DFT results

the aqueous half-reaction [MoF2(OH)3(H2O)]⁻ + H⁺ + e⁻ ⇌ [MoF2(OH)2(H2O)2]⁻ by LC-ωPBE-D3(BJ)/SMD//B3LYP-D4 with no outer waters (remark: the same calculation in ωB97M-V/SMD missed its lab check; the method's mean absolute error on like measurements is 0.44 V) -> E° vs SHE -0.40 V
vitreous Si2N2O, reaction Si-O + HF → Si-F + H-O of one molecule with one Si-O bond, one bond selected for low ETS, r = 1.62 Å, θ(Si–O–Si) = 94°, nearest neighbors of attacked Si: 2 O and 2 N, of leaving O: 2 Si by r2SCAN+rVV10 (remark: this method missed its lab check on reaction energies; a learned potential made the glass; other bonds change too; the molecule splits at another bond first; the attacked bond doesn't fully break) -> reaction energy ΔE referenced to the isolated molecule and the bare glass, negative if favorable -0.94 eV